r2SCAN+rVV10 gives a 5-layer stack of WS2 in AbA BcB AbA BcB AbA stacking (sites lettered from the bottom, anions in capitals) (remark: not checked against measurements) a difference in mean electrostatic potential at the atomic sites (layer 5 minus layer 4, counted from the bottom) of 46.0 mV and a net electron transfer from layer 4 to the overlying layer 5 of -1.65 ×10¹² cm⁻².
r2SCAN+rVV10 gives a 5-layer stack of MoS2 in AbA BcB CaC AcA CbC stacking (stacking listed bottom to top, anions in uppercase) (remark: not checked against measurements) a difference in mean electrostatic potential at the atomic sites (layer 5 minus layer 4, counted from the bottom) of -61.7 mV and a net electron transfer from layer 4 to the overlying layer 5 of 1.78 ×10¹² cm⁻².
r2SCAN+rVV10 gives a 5-layer stack of BN in Ab Ca Ab Bc Cb stacking (stacking listed bottom to top, anions in uppercase) (remark: not checked against measurements) a difference in mean electrostatic potential at the atomic sites (layer 5 minus layer 4, counted from the bottom) of -22.4 mV and a net electron transfer from layer 4 to the overlying layer 5 of 0.17 ×10¹² cm⁻².
r2SCAN+rVV10 gives a 6-layer stack of WSe2 in AbA BcB AbA BcB AbA BcB stacking (sites lettered from the bottom, anions in capitals) (remark: not checked against measurements) a difference in mean electrostatic potential at the atomic sites (layer 5 minus layer 4, counted from the bottom) of 46.7 mV, a net electron transfer from layer 4 to the overlying layer 5 of -1.51 ×10¹² cm⁻², a difference in mean electrostatic potential at the atomic sites (layer 6 minus layer 5, counted from the bottom) of -54.0 mV and a net electron transfer from layer 5 to the overlying layer 6 of 1.52 ×10¹² cm⁻².